Simulation summary

Calculations on Nb5Hf3C5N3 in Amm2, orthorhombic with DFT (PBE) (remark: doubtful: the cell and its end members may not have kept one structure) yield an enthalpy of mixing ΔH_mix from the Amm2 end members Hf3Nb5N8 and Hf3Nb5C8 of -35.32 meV per atom.